Calculated properties

Crystal; Symmetry; Case; Theory; Computed band gap [eV]
Br₆PbTi; R3; -; PBE0; 3.10
AgBiCl₄; -; freestanding sheet, on the lattice of NaBiCl4; r2SCAN; 1.94